Computed values

Calculations on CuAgBiO3 (space group Pc) with r2SCAN yield a ΔE_f of -0.71 eV per atom. Calculations on La8AsP3Sb4 (space group I4/mmm) with LDA (remark: doubtful: it includes the strain energy of another functional's geometry) yield a ΔE_f of -1.29 eV per atom. With r²SCAN+D3(BJ), we obtain for C10H6Br2N2O4 (space group P-1) a ΔE_f of -0.29 eV per atom. With MACE-MPA-0+D3(BJ) (machine-learned potential), we obtain for Ag2HgSiSTe3 (space group Cm) a ΔE_f of -0.11 eV per atom. With LDA, we obtain for CdHg2Zn2Se5 (space group R3m) (R3m order with 12% unlike pairs) (remark: doubtful: it includes the strain energy of another functional's geometry) a ΔE_f of -0.38 eV per atom. With SevenNet-0 (machine-learned potential), we obtain for TaVCN (space group R-3m) a ΔE_f of -0.79 eV per atom. With PBEsol, we obtain for bixbyite-type Ni2O3 (remark: doubtful) a ΔE_f of -0.82 eV per atom. Measurements on Ni2O3 (phase not stated) find a formation enthalpy of -485.7 kJ/mol (298 K). Calculations on Au3Pd4 (space group I4/mmm) with PET-OMat-S (machine-learned potential) yield a ΔE_f of -0.05 eV per atom. Calculations on InAl2GaAs2Bi2 (space group Cm) with PET-MAD-S 1.6 (machine-learned potential) yield a ΔE_f of -0.20 eV per atom. With LDA, we obtain for CdFeRh4Al2 (space group P4/mmm) (remark: doubtful: it includes the strain energy of another functional's geometry) a ΔE_f of -0.57 eV per atom. With LDA, we obtain for CO2 (space group P42/mnm) (remark: doubtful: it includes the strain energy of another functional's geometry) a ΔE_f of -1.41 eV per atom. Calculations on ordered Zr0.5Ti2.5C2 (space group P3m1) with r²SCAN+D3(BJ)-ATM yield a ΔE_f of -0.84 eV per atom. With LDA, we obtain for MoIrRu3Ni3 (space group P-4m2) a ΔE_f of 0.04 eV per atom. With LDA, we obtain for Cs2Se5 (space group C2/m) a ΔE_f of -0.64 eV per atom. Calculations on Ag3Ga2 (space group C2/m) with r²SCAN+SOC (remark: doubtful: it includes the strain energy of another functional's geometry) yield a ΔE_f of 0.11 eV per atom. With r2SCAN, we obtain for Cs2ZnS2 (space group Ibam) a ΔE_f of -1.27 eV per atom. With r2SCAN, we obtain for Ag2SbGaSe4 (space group Ama2) a ΔE_f of -0.26 eV per atom. With r2SCAN, we obtain for ordered Ta2.5Nb2.5Mn (space group Pmm2) (Pmm2 chemical order, 41% hetero-pairs) a ΔE_f of 0.05 eV per atom. With AM05, we obtain for Ag5CoSn2 (space group R3m) (remark: doubtful: it includes the strain energy of another functional's geometry) a ΔE_f of 0.08 eV per atom. With PBEsol, we obtain for Zr2MoSiC4 (space group P3m1) a ΔE_f of 0.11 eV per atom. Calculations on Sc2Ti2BiSb (space group I4mm) with PBEsol yield a ΔE_f of -0.62 eV per atom. Calculations on CaAu3Ni2 (space group P6/mmm) with PBEsol yield a ΔE_f of -0.25 eV per atom. Calculations on Zr4FeGa (space group P4/mcc) with PBEsol yield a ΔE_f of -0.32 eV per atom. With SOGGA, we obtain for MgSnTe2 (space group P4/nmm) a ΔE_f of -0.52 eV per atom. Calculations on NaAs3O4Br2 (space group Amm2) with PBEsol yield a ΔE_f of -1.12 eV per atom. Calculations on Sr2Pd2SiGe5 (space group Amm2) with BLYP (remark: doubtful: it includes the strain energy of another functional's geometry) yield a ΔE_f of -0.44 eV per atom. With PET-OMat-S (machine-learned potential), we obtain for CaMg5Se6 (space group C2/m) a ΔE_f of -1.35 eV per atom. With r²SCAN+rVV10, we obtain for TiPd3Au2 (space group Cmmm) a ΔE_f of -0.47 eV per atom. With WC, we obtain for Cu5AgNi2 (space group I4/mmm) (remark: doubtful: it includes the strain energy of another functional's geometry) a ΔE_f of 0.08 eV per atom. Calculations on Ag4SiCSe6 (space group Pm) with OFR2 (remark: doubtful: it includes the strain energy of another functional's geometry) yield a ΔE_f of 0.08 eV per atom. Calculations on Ba3MgRh2O8 (space group P-3m1) with PBEsol yield a ΔE_f of -1.77 eV per atom. Calculations on Ni2AgCuAl6 (space group P3m1) with PBEsol yield a ΔE_f of -0.36 eV per atom.